1. B20 CoSi: DFT (PBE) formation energy per atom -0.6 eV atom⁻¹; vs lab value: formation enthalpy = -24 kcal/mol (FeSi type)
2. Ga4ScAl3P8 (Fmm2): DFT (PBEsol) formation energy per atom -0.5 eV atom⁻¹
3. Ag2Nb4O11 (R3c): r2SCAN+rVV10 (remark: doubtful: it includes the strain energy of another functional's geometry) formation energy per atom -2.4 eV atom⁻¹
4. Ga3Al2As5 (Imm2): DFT (PBE) formation energy per atom -0.4 eV atom⁻¹